First-principles data

[SOGGA] Hf3BN2 [Immm]: density of electronic states g(E) within roughly 0.2 eV on either side of the Fermi level = 0.237 states/eV per atom
[r²SCAN+D3(BJ)] C6H18AlCl3N2 [Pnma, #62], uniaxial strain ε = +1% along [100] (remark: doubtful): hole eff. mass (directional harmonic avg.) = 3.049 m0